First-principles data

We ran r2SCAN on ZrBaN2 (100) (P4/nmm) (film 8.3 angstroms in thickness) and found that its E_surf is 1.02 J/m².